Simulation summary

Mn$_{2}$Co$_{3}$Al (Cmmm) (temperature: 600) was studied in Boltzmann equation in PET-OMat, on a structure that the potential relaxed and DFT didn't, where its phonon ⟨Γ/ω⟩ at 600 K (MLIP, BTE) equals 1.11 %, its relative weight of the Wigner coherence term in κ$_{lat}$ at 600 K (BTE with an ML interatomic potential) equals 3.13 %, its τ$_{4ph}$⁻¹/τ$_{tot}$⁻¹ for heat-carrying phonons at T = 600 K (machine-learned potential, Boltzmann equation) equals 17.7 % and its phonon MFP at 50% of cumulative κ$_{L}$ at 600 K from the Boltzmann transport equation with an MLIP equals 10.9 nm.
chromium(II) orthosilicate (Fddd) (temperature: 600) was studied in Boltzmann equation in PET-OMat, on a structure that the potential relaxed and DFT didn't, where its phonon ⟨Γ/ω⟩ at 600 K (MLIP, BTE) equals 6.59 %, its relative weight of the Wigner coherence term in κ$_{lat}$ at 600 K (BTE with an ML interatomic potential) equals 27.77 %, its τ$_{4ph}$⁻¹/τ$_{tot}$⁻¹ for heat-carrying phonons at T = 600 K (machine-learned potential, Boltzmann equation) equals 27.8 % and its phonon MFP at 50% of cumulative κ$_{L}$ at 600 K from the Boltzmann transport equation with an MLIP equals 4.2 nm.